Simulation summary

With r2SCAN, we obtain for Ga2NSb (P3m1) (at p = 5 GPa) a cell volume per atom of 18 Å^3/atom. With HSE06+D3, we obtain for C24H16S2 (P21/c) (at p = 0.5 GPa) a calculated band gap of 2.4 eV. Calculations on Mn2CoS2O4 (Cm) (+1.6% uniaxial strain along [010], other dimensions held) with r2SCAN+rVV10 yield a DOS within ~0.2 eV of EF of 0.264 states/eV per atom, a spin polarization near EF of -28.74 %, a max. atomic spin moment ms of 2.771 μB, an elastic strain energy of 1.965 meV atom⁻¹ and a tension-positive uniaxial stress of 2.501 GPa. With PET-OMAD-S (machine-learned potential), we obtain for Bi3In3ZrTe8 (R-3m) a ΔEf of -0.3 eV/atom. With DD-RSH-CAM, we obtain for BiSeCl (P21/m) a calculated minimum direct band gap of 2.549 eV. Calculations on Zr2TiS6 (P-31m) with r2SCAN yield a harmonic mean of the directional hole effective masses of 0.698 m_e. With rMS-RPBEl, we obtain for Ti4NbCo5 (P4/mmm) (at p = 8 GPa) (remark: doubtful) a DOS within ~0.2 eV of EF of 0.719 states/eV per atom and a max. atomic spin moment ms of 1.088 μB. Calculations on Hf2TaNiSi4 (Pmm2) with r2SCAN-L yield a DOS within ~0.2 eV of EF of 0.505 states/eV per atom. With HSE06, we obtain for CuMoSe4 (P-1) (P-1 atomic arrangement with 67% mixed pairs) (remark: doubtful: it includes the strain energy of another functional's geometry) a configurational energy relative to the ordered P-1 structure containing 0% unlike pairs of 23.81 meV atom⁻¹. Calculations on LuAgS2 (I41md) with r2SCAN yield a calculated band gap of 1.3 eV. With PBEsol, we obtain for MnHg3Se4 (P-43m) a ΔEf of -0.2 eV/atom. Calculations on NpMn2 (Fd-3m) with SOGGA11 yield a net magnetization of 0.3 Bohr magnetons per atom. Measurements on NpMn2 (Laves phase, Fd-3m) find a saturation moment per atom of 0.133 μB (polycrystal, 5 K, extrapolated to saturation). With r2SCAN+rVV10, we obtain for TiSn3S7Te (P3m1) (uniaxial strain ∥ [11-20]: +2.4%) an elastic strain energy of 3.886 meV atom⁻¹ and a tension-positive uniaxial stress of 2.325 GPa. With mTASK, we obtain for CsNaMgPb (Ama2) (uniaxial strain ∥ [001]: +1.5%) a calculated band gap of 0.8 eV. With r2SCAN+rVV10, we obtain for Zr2MoSi2 (C2/m) a calculated band gap of 0.0 eV. Calculations on ordered Hf0.2Ti0.8S2 (P-3m1) (+1.5% biaxial strain parallel to (0001)) with r2SCAN+D3(BJ) yield an elastic strain energy of 4.491 meV atom⁻¹ and an average in-plane stress (tensile positive) of 2.613 GPa. With r2SCAN, we obtain for Y5Pt4 (C2/m) (remark: doubtful: the result may have an error that comes from the set-up or the analysis) an average distance from the Y site to its first coordination shell of 2.994 Å. Calculations on CsRb2TcO4 (I-4) with PBEsol yield a second-order elastic constant C33 of 23.46 GPa, a second-order elastic constant C44 of 11.05 GPa, a Poisson's ratio (Voigt–Reuss–Hill average) of 0.343, a longitudinal sound velocity vl (polycrystalline) of 3.043 km s⁻¹, a transverse wave speed cT in a polycrystalline solid of 1.489 km s⁻¹ and an elastic Debye temperature θD of 177.9 K. Calculations on Hg4P2BrCl (I-4) with r2SCAN yield a ΔEf of -0.3 eV/atom. With vdW-DF, we obtain for PbGeAs2 (P-4m2) (remark: doubtful: it relaxed to a cell whose proportions differ from the given one's by over 8%) a ΔEf of 0.1 eV/atom. With PBEsol, we obtain for FePd3 (P4/mmm) a crystal density of 11.15 g/cm^3, an avg. NN distance rNN of 2.700 Å, a unit-cell parameter a of 3.833 Å, a cell length c of 3.803 Å and a mean distance between the palladium site and the 12 closest atoms of 2.703 Å. Calculations on C2As2F12N2Te4 (P21/c) (at 3 GPa) with r2SCAN+D3(BJ) yield a unit-cell parameter a of 6.081 Å, a b of 10.04 Å, a cell length c of 12.56 Å, a crystal density of 4.375 g/cm^3, an avg. NN distance rNN of 1.797 Å and a shortest bond length from C to its first coordination sphere of 1.155 Å. Calculations on MgBeSnPbP4 (I-4) with r2SCANh yield a calculated band gap of 1.3 eV. Calculations on HfMn3Zn8 (P3m1) with r2SCAN yield a unit-cell parameter a of 5.012 Å, a cell length c of 8.159 Å, a crystal density of 8.104 g/cm^3 and an avg. NN distance rNN of 2.603 Å.